Computed values

crystal  space group  case  theory  remark  result
monoclinic ordered In0.125Al0.875N  Cm  Cr_{i}, chemically ordered alloy  r2SCAN with HSE06 band edges  a lower state may be missing; less sure for a partly filled d or f shell; an unsure finite-size correction; the host's gap may be too narrow  transition level above valence band (+3/+2) 2.18 eV; transition level below conduction band (+3/+2) 2.35 eV; transition level above valence band (+2/+1) 3.32 eV; transition level below conduction band (+2/+1) 1.21 eV
4H-SiC  -  Vac_{C}–N_{C} center, lowest-energy structure taken separately for each charge  DFT-r2SCAN  not checked against measurements  transition level above valence band (0/-1) 1.78 eV; pressure coefficient of the transition level's height above the valence band (0/-1) 7 meV/GPa; pressure coefficient of the transition level's depth below the conduction band (0/-1) -5 meV/GPa
Ba_Mo point defect in suspended monolayer 2H-MoS2  -  -  dielectric-dependent range-separated hybrid r2SCAN  such values missed their lab check  transition level above valence band (-1/-2) 2.56 eV; transition level below conduction band (-1/-2) 0.19 eV; transition level relative to the vacuum level (-1/-2) -4.10 eV
zinc-blende ZnSe  -  B on Zn's site  DD-RSH-CAM  a charge may not be stable; this method missed its lab check  transition level above valence band (+1/-1) 2.98 eV; transition level below conduction band (+1/-1) 0.10 eV